{"compound": "GePTe3", "space_group": "P2_1/m", "method": "hybrid DFT (HSE06)", "density of states within about 0.4 eV of the Fermi energy [states/eV per atom]": 0.333}
{"compound": "AsAuN2Ti4", "space_group": "P-6m2", "system": "P_As, 1-in-4 replacement", "method": "hybrid DFT (HSE06)", "substitutional energy [eV]": -0.6}